Calculated properties

Formula	Space group	Theory	Result
SnMgBr4	P2/m, #10	r²SCAN+rVV10	nearest neighbours (Mg–Br) 2.70 Å; nearest neighbours (Sn–Br) 2.97 Å
K3Cr4O12(PO4)	Cc	r2SCAN	electrons per atom (filled shells, O 2p) 4.7; band centre from the valence band top (filled shells, O 2p) -2.13 eV
AcK2CsCl6	P21/c, #14	r²SCAN+rVV10	mean Bader charge (Cs) 0.88 e; mean Bader charge (K) 0.87 e; mean Bader charge (Ac) 2.26 e; mean Bader charge (Cl) -0.81 e
Fe2Na4K2O5	P42/mnm, #136	r²SCAN+U	field gradient Vzz (K) 1.43 ×10²¹ V/m²; field gradient's asymmetry (K) 0.94; quadrupole coupling size (K) 2.08 MHz; highest NQR line (K) 1.19 MHz; field gradient Vzz (Fe) -8.46 ×10²¹ V/m²; field gradient's asymmetry (Fe) 0.82
LaCaTlCl6	P-31c, #163	r²SCAN+rVV10	distance to the next valence band 0.32 eV
KCsTe5	Cm, #8	r²SCAN+rVV10	distance to the next valence band 0.83 eV
C11H10N2O6	P-1, #2	r²SCAN+rVV10	hole mass (at 10° from a) 29 m_e
MoNb6Ti	Cmmm, #65	r2SCAN	states at the Fermi level 1.21 per eV per atom